Simulation summary

Formula	Theory	Remark	Reaction energy (each species adsorbed separately) [eV]
cyclo[CCCH(O)CHCH]* + * → cyclo[CCCCH(O)CH]* + H* over Ru(10-15)	RPBE//rev-vdW-DF2	not checked against measurements	0.10
Zn(N(CH3)2)* → Zn* + N(CH3)2* on the Mo(110) surface	r2SCAN+rVV10//rev-vdW-DF2	this method puts whole depositions too far uphill	-0.49